amorphous Ga-Zn mixed oxide with a molar Ga-to-Zn ratio of 1:2, H atom (neighbours Zn at 1.56 Å (which has 3 O); nearest O at 2.56 and 2.58 Å) at an O vacancy holding one H (charge -1; as H on metal; the missing O was bonded to 1 Ga and 2 Zn; nearest metals Zn at 1.5 Å, Ga at 1.6 Å, Zn at 1.9 Å, Ga at 3.2 Å and Zn at 3.2 Å)
functional: HSE06 on r²SCAN geometries
remark: such values missed their lab check, which had only other elements; a learned potential made the glass; metals trap two of the electrons, and in HSE06 such forms are almost never as stable as charge +1
quadrupole coupling C_Q of ²H: 0.069 MHz
field-gradient asymmetry η: 0.10